First-principles data

## Y5HfN6 (C2/m), neutral Y vacancy (V_Y) (site 2 of 3), 36 atoms per supercell, pure elements as reference
hybrid DFT (HSE06) results
remark: doubtful: it includes the strain energy of another functional's geometry
formation energy: 4.81 eV

## ScHfN2 (R-3m), neutral Hf-on-Sc antisite defect (Hf_Sc), 28 atoms per supercell, pure elements as reference
DFT (r2SCAN) results
remark: doubtful
formation energy: 0.77 eV

## MoCrC2 (P-3m1), neutral C-on-Cr antisite defect (C_Cr) (site 2 of 2), 32 atoms per supercell, pure elements as reference
r²SCAN+rVV10 results
formation energy: 6.00 eV

## GaAl6N3P4 (R3m), neutral Al vacancy (site 5 of 6), 42-atom cell, from the pure elements
DFT (r2SCAN) results
formation energy: 3.50 eV

## YAuSi (P63/mmc), neutral Au-on-Si antisite, 24-atom cell, from the pure elements
DFT (r2SCAN) results
formation energy: 0.82 eV

## Mg7Au2In (I4/mmm), neutral Mg-on-Au antisite defect (Mg_Au), 50 atoms per supercell, pure elements as reference
PET-OMat-S (machine-learned potential) results
formation energy: 2.31 eV

## BaIrAlO6 (P312), neutral Ba interstitial, 54-atom cell, from the pure elements
r²SCAN+D3(BJ) results
formation energy: -5.41 eV

## Ca2Pd4AgSb3 (P-4m2), neutral Ag-on-Pd antisite (site 3 of 3), 30-atom cell, from the pure elements
TM results
remark: doubtful: it includes the strain energy of another functional's geometry
formation energy: 0.79 eV

## SrMoNiP2 (I-4m2), neutral Sr vacancy (V_Sr), 25 atoms per supercell, pure elements as reference
TM results
remark: doubtful: it includes the strain energy of another functional's geometry
formation energy: 3.18 eV

## La2Pt3AuAl4 (P-4m2), neutral Au vacancy (V_Au), 40 atoms per supercell, pure elements as reference
DFT (r2SCAN) results
formation energy: 1.24 eV

## Pt9Pd2Au (P4/mmm), neutral Pd-on-Pt antisite (site 2 of 4), 24-atom cell, from the pure elements
SCAN+rVV10 results
remark: doubtful: it includes the strain energy of another functional's geometry
formation energy: -0.05 eV

## LaYGeSe (R3m), neutral Se vacancy (V_Se), 28 atoms per supercell, pure elements as reference
PET-OMat-S (machine-learned potential) results
formation energy: 4.23 eV

## Sc3In3Ga2N8 (P2/m), neutral In vacancy (site 2 of 2), 32-atom cell, from the pure elements
SevenNet-l3i5 (machine-learned potential) results
formation energy: 0.90 eV

## Pb7Se4Te3 (Immm), neutral Te vacancy (V_Te) (site 1 of 2), 28 atoms per supercell, pure elements as reference
AM05 results
remark: doubtful: it includes the strain energy of another functional's geometry
formation energy: 2.17 eV

## In2GaP3 (Pmn21), neutral P-on-In antisite (site 1 of 2), 24-atom cell, from the pure elements
DFT (r2SCAN) results
formation energy: 2.63 eV

## Ca2Au3Zn6 (P31m), neutral Au vacancy (V_Au), 33 atoms per supercell, pure elements as reference
MACE-MPA-0 (machine-learned potential) results
formation energy: 1.27 eV

## Zr8Al2C3N3 (P-3m1), neutral N vacancy (V_N) (site 1 of 2), 48 atoms per supercell, pure elements as reference
r²SCAN+rVV10+SOC results
remark: doubtful: it includes the strain energy of another functional's geometry
formation energy: 3.83 eV

## TiTa3Nb2C3 (P3m1), neutral Nb-on-Ta antisite defect (Nb_Ta) (site 3 of 3), 36 atoms per supercell, pure elements as reference
r²SCAN+rVV10 results
remark: doubtful: it includes the strain energy of another functional's geometry
formation energy: 0.18 eV

## CaScS2 (R-3m), neutral Ca vacancy, 28-atom cell, from the pure elements
DFT (PBEsol) results
formation energy: 1.95 eV

## Zn4SSe2Te (I-4), neutral Zn-on-S antisite defect (Zn_S), 32 atoms per supercell, pure elements as reference
DFT (PBEsol) results
formation energy: 4.28 eV

## NbRh5Si (P4/mmm), neutral Rh-on-Si antisite defect (Rh_Si), 28 atoms per supercell, pure elements as reference
PET-OMat-S (machine-learned potential) results
formation energy: 4.03 eV

## Y5Ir3 (Cc), neutral Ir vacancy (V_Ir) (10-fold site), 32-site supercell, μ_Y at the Y-rich limit
DFT (PBEsol) results
formation energy: 0.69 eV

## YWN3 (Pmc2_1), neutral N self-interstitial (N_i), 30 atoms per supercell, pure elements as reference
DFT (r2SCAN) results
formation energy: 2.91 eV

## BaFeO6I (P312), neutral Ba self-interstitial (Ba_i), 27 atoms per supercell, pure elements as reference
rMS-RPBEl results
remark: not the ground state; doubtful: it includes the strain energy of another functional's geometry
formation energy: -3.23 eV